Calculated properties

crystal & space group & case & functional & remark & result & expt. \\
\hline
Pd4Cu & I4/mmm & - & r²SCAN & - & current spin polarization P (majority minus minority) 16 %; smallest principal plasma frequency 5.54 eV; largest plasma energy ħω_p along any direction 6.14 eV; electron mean free path–resistivity product λρ_0 7.4 10⁻¹⁶ Ω m²; best-axis ρλ product 6.6 10⁻¹⁶ Ω m²; resistivity times electron mean free path along the axis where the product is largest 9.9 10⁻¹⁶ Ω m² & - \\
orthorhombic gallium(III) telluride (Ga2Te3) & Imm2, no. 44 & start: r²SCAN, carriers: electrons & G0W0@r²SCAN, with spin-orbit coupling where it matters, at 300 K & - & G0W0 electron density-of-states effective mass 0.61 mₑ & - \\
orthorhombic AlCdCuTe3 & C222_1, no. 20 & - & HSE & - & magnetic moment 0.0 μB per atom & - \\
trigonal Hf3LiTe6 & P-3m1, no. 164 & - & optB86b-vdW & - & theoretical density 7.86 g/cm3; energy relative to competing phases 11 meV/atom; DOS(EF) 0.33 per eV per atom & - \\
hexagonal neodymium gallate (NdGaO3) & P6_3cm, no. 185 & - & r²SCAN & 4f levels left out & calculated band gap 3.3 eV & NdGaO3 (Pnma): band gap = 3.8 eV (single crystal) \\
hexagonal Mn6TmGe6 & P6/mmm, no. 191 & - & r²SCAN+DMFT at 600 K with a fixed double counting, paramagnetic, with an assumed rate for phonons & - & ρ(T = 600 K) calculated within DMFT 173 μΩ-cm; DFT+DMFT thermopower S(600 K) -3.5 μV K⁻¹ & - \\
tetragonal CoPrSb2 & P4/nmm, no. 129 & - & r²SCAN & 4f moments left out & magnetic moment 0.0 μB per atom & - \\
monoclinic Bi3O2S3 & C2/m, no. 12 & - & r²SCAN & - & heat of formation -0.8 eV per atom & - \\